Calculated properties

## gallium nitride, F<sub>i</sub>-In<sub>Ga</sub>, charge 0, spin 1/2, about C1 symmetry, nucleus: Ga with 4 N at 1.90 to 1.93 Å, 1.9 Å from the atom with the most spin
r2SCAN on HSE06 geometries results
remark: this charge is never the stable one; the isotropic part lacks core polarization; in a test radical the isotropic part was over 25% off the all-electron value
A<sub>iso</sub>(⁶⁹Ga): -110 MHz
⁶⁹Ga anisotropic hyperfine parameter b (A∥ = a + 2b): 1.63 MHz

## the gas-phase ligand exchange Hf(CH3O)(CH3)3 + Al(CH3)3 → Hf(CH3)4 + Al(CH3O)(CH3)2
CCSD(T)//ωB97X-D3(BJ) results
remark: not checked against measurements
298 K reaction enthalpy: 57.2 kJ/mol

## magnesium oxide, Na<sub>Mg</sub> center, spin magnetic moments of 1 and 0 μB in charge states 0 and -1, respectively
hybrid DFT (HSE06) results
total mass-weighted distortion ΔQ (0/-1): 1.18 amu^½ Å
maximum ionic displacement between the 0 and -1 charge states: 0.11 Å

## amorphous Ga-Zn oxide (Ga:Zn = 1:1), Ga atom (bonded to 4 O; 2.63 Å from the defect) at interstitial H (charge -1; as a hydroxyl; nearest metals Zn at 2.3 Å, Zn at 2.4 Å, Ga at 2.6 Å, Zn at 2.9 Å and Ga at 2.9 Å)
LAK on r2SCAN geometries results
remark: such values missed their lab check; a learned potential made the glass; metals trap two of the electrons; includes a lasting rearrangement of the glass; the sign means little, as η is near 1
⁷¹Ga QCC (C_Q): -12.1 MHz

## rutile (titanium dioxide), Co<sub>Ti</sub> center, total magnetic moment 1 μB for q = 0 and 2 μB for q = -1, metastable configuration at q = -1
HISS results
remark: the same atoms are lower as another defect; depends on the cell's size; this method missed its lab check
(0/-1) thermodynamic transition level above the valence band edge: 0.82 eV
(0/-1) thermodynamic transition level below the conduction band edge: 3.34 eV

## Al_Zn-doped cubic ZnS (F-43m) at 6.25% Zn-site occupancy (1.6×10^21 cm^-3), non-SOC calculation, ordered array of neutral impurities, host at its undoped r2SCAN lattice constants
TASK on r2SCAN geometries results
remark: not checked against measurements
Fermi-surface band velocity as a fraction of the undoped band's, corrected for folding by the dopant superlattice: 0.99
retained spectral weight (unfolded band, Fermi surface): 93 %
aluminum admixture in the band at the Fermi energy: 3.2 %
Fermi-surface band character from the original atom on the dopant site, before substitution: 3.0 %

## amorphous InGaZnO_x (In/Ga/Zn molar ratio 2/3/1), O atom (neighbours Ga at 1.88 Å (which has 4 O), In at 2.13 Å (5 O), In at 2.17 Å (6 O); 2.78 Å from the defect) at an O vacancy (charge +2; the missing O was bonded to 2 In, 1 Ga and 1 Zn; nearest metals In at 2.0 Å, Zn at 2.0 Å, In at 2.4 Å, Ga at 2.6 Å and Ga at 3.6 Å)
DFT (r2SCAN) results
remark: not checked against measurements; a learned potential made the glass; without the cell's charged background, about 0.2 eV higher per unit of positive charge; with the core hole its sign may differ
initial-state O 1s binding energy relative to the average for oxygen in the defect-free film: -0.02 eV
initial-state O 1s core-level binding energy shift relative to the same atom in the defect-free structure: 0.41 eV

## tetragonal (P42/nmc) Hf0.5Zr0.5O2 with Y on 6.25% of the cation sites and W on 3.12% of the cation sites, stress-free, one quasi-random Zr15Hf14Y2WO64 cell
r2SCAN+rVV10 results
remark: this method missed its lab check
one third of the trace of the static dielectric tensor at fixed strain: 44.8
smallest principal value of ε<sub>r</sub>^S (static): 21.2
middle principal static relative permittivity at fixed strain: 47.4
maximum principal value of the clamped static dielectric tensor (constant strain): 65.7

## CuAu-I ordered In<sub>0.5</sub>Ga<sub>0.5</sub>As (P-4m2, tetragonal), Va<sub>In</sub>-Sn<sub>In</sub>, ordered alloy, ground-state structure in each charge state
DFT (r2SCAN) results
remark: the spin is unsure; not checked against measurements
relaxation volume of the defect with charge 0: -23.2 Å³
strain derivative of the formation energy in charge state 0 under tensile biaxial strain in the (001) plane: 161 meV/%
min. dE_f/dε over orientations (uniaxial stress ∥ [100], tetragonal cell, tensile ε > 0, q = 0): 62 meV/%
upper limit over orientations of the formation energy vs. tensile strain slope, [100] uniaxial stress in the tetragonal setting, charge 0: 96 meV/%

## AlSc (Pm-3m, cubic), Pt<sub>Sc</sub> center, chemical potentials bounded by the elemental phases or spontaneous vacancy formation, competing compounds not considered
DFT (r2SCAN) results
remark: not checked against measurements; may not be converged with the cell's size
heat of solution of bulk platinum at the Sc-rich limit: -0.76 eV
heat of solution of bulk platinum at the Al-rich limit: -1.75 eV

## alpha-quartz silica (P3<sub>2</sub>21, trigonal), Na<sub>i</sub>-Mg<sub>Si</sub>, charge 0, spin 1/2, about C1 symmetry, nucleus: O with 1 Si at 1.61 Å, 1 Mg at 1.92 Å and 1 Na at 2.43 Å, 2.34 Å from the atom with the most spin
r2SCAN on HSE06 geometries results
¹⁷O quadrupole coupling constant: -6.12 MHz
integrated spin magnetization in the atom's Voronoi volume: 0.423 electrons

## zinc oxide, Na<sub>Zn</sub>-Na<sub>Zn</sub>, energetically preferred configuration in each charge state
HSEsol results
remark: not checked against measurements
lowest principal value of the elastic dipole tensor for q = -1, E<sub>F</sub> = E<sub>VBM</sub> (positive = expansive): 9.1 eV
intermediate principal value of the force dipole tensor (elastic dipole, positive for dilation of the crystal) in the -1 charge state, E<sub>F</sub> at the valence band top: 11.8 eV
maximum principal elastic dipole, charge -1, E<sub>F</sub> − E<sub>VBM</sub> = 0 (positive for expansion): 12.4 eV